crystal; method; remark; reaction energy with each species adsorbed separately [eV]
loss of one H atom from adsorbed SiHF₂ to the Mo(110) surface, leaving SiF₂* and H*; r²SCAN+rVV10//rev-vdW-DF2; not checked against measurements; -0.12
the reaction RuCp2* + O* → Ru(cyclo[CCHCHCHCH])(Cp)* + OH* on Ru(10-15); RPBE//rev-vdW-DF2; this method puts whole depositions too far uphill; -1.02